the loss of one H atom from adsorbed CH2C(O)CHC(CH)O to the Mo(111) surface, leaving CH2C(O)CHC(C)O* and H* was studied in harmonic transition-state theory on r2SCAN+rVV10//rev-vdW-DF2 (remark: the same calculation in rev-vdW-DF2 missed its lab check on barriers), where its log10 k_fwd (s⁻¹) at 200 °C equals 11.4, its log10 k_fwd (s⁻¹) at 300 °C equals 11.6, its log10 k_fwd (s⁻¹) at 400 °C equals 11.8 and its log10 of the reverse rate constant in s⁻¹ at 300 °C, per site at unit coverages equals 2.8.